Computed values

ZrTi7N4 (space group Amm2), (010) surface, 10.5 Å film
functional: DFT-PBE
work function φ: 3.6 eV

ZrTiGe₂Si₂ (space group C2), (100)-oriented surface, slab thickness = 10.9 Å
functional: DFT-PBEsol
work function φ: 4.1 eV

antifluorite Be₂B (space group Fm3̄m), (311)-oriented surface, slab thickness = 11.0 Å
functional: PBEsol+D3(BJ)
work function φ: 4.9 eV

VTeSe, ultrathin sheet
functional: DFT-PBE
remark: doubtful
work function φ: 4.8 eV

SrCa₅ (space group C2/m), (100)-oriented surface, slab thickness = 13.0 Å
functional: DFT-r2SCAN
work function φ: 3.0 eV

PtTe (space group R3̄m), (101̄1)-oriented surface, slab thickness = 6.8 Å
functional: PW91
work function φ: 4.2 eV

MoPt2-type VNi₂, (100)-oriented surface, slab thickness = 5.0 Å
functional: DFT-PBEsol
work function φ: 4.5 eV

ScSb₃Se₂Te₄, neutral Se-on-Sb antisite defect (Se_Sb) (site 1 of 3) in a sheet, 20-atom supercell
functional: revPBE
remark: doubtful
work function φ: 4.9 eV

LiFeSSe (space group P3m1), (112̄0)-oriented surface, slab thickness = 7.0 Å
functional: DFT-r2SCAN
remark: doubtful
work function φ: 4.8 eV

Ti2CN (space group Pmmn), (010) surface, 8.5 Å film
functional: DFT-PBEsol
work function φ: 3.5 eV

TiIrSi2, (010) film, about 9 Å thick (on the ordered crystal's own axes)
functional: DFT-PBE
work function φ: 4.8 eV

CoAg₂Sn₂ (space group P6̄m2), (112̄0)-oriented surface, slab thickness = 6.6 Å
functional: DFT-PBEsol
work function φ: 4.5 eV

ZrTiSi₂ (space group Pmn2₁), (100)-oriented surface, slab thickness = 5.6 Å
functional: DFT (LDA)
work function φ: 4.1 eV

CoAgCu (space group P2₁/m), (010)-oriented surface, slab thickness = 4.0 Å
functional: DFT-PBE
work function φ: 4.3 eV

Ni₃Ga, thin (111)-oriented layer, ca. 8 Å thick, outermost gallium exchanged for germanium
functional: RPBE
work function φ: 4.3 eV

ZrRuSi2 (space group Pmc21), (010) surface, 21.2 Å film
functional: DFT-PBE
work function φ: 2.9 eV

Zr₂PdZn, thin (110)-oriented layer, roughly 10 angstroms thick
functional: DFT-PBE
work function φ: 4.2 eV

NbVC (space group P3m1), (112̄0)-oriented surface, slab thickness = 6.0 Å
functional: DFT-PBEsol
work function φ: 3.5 eV

WIrO₄ (space group Cmmm), (100)-oriented surface, slab thickness = 6.5 Å
functional: DFT-PBEsol
work function φ: 5.7 eV

LaYAl₆ (space group P6̄m2), (112̄0)-oriented surface, slab thickness = 9.6 Å
functional: DFT-PBEsol
work function φ: 3.6 eV

OsPtO₄ (space group Cmmm), (010)-oriented surface, slab thickness = 6.4 Å
functional: RPBE
work function φ: 6.4 eV

W2MoSi6 (space group C2/m), (100) surface, 15.7 Å film
functional: DFT-PBEsol
work function φ: 4.5 eV

Co₂Ni (space group P3̄m1), (0001)-oriented surface, slab thickness = 12.0 Å
functional: DFT (LDA)
work function φ: 5.5 eV

AuLiGa (space group F4̄3m), (110)-oriented surface, slab thickness = 14.9 Å
functional: DFT-r2SCAN
work function φ: 3.5 eV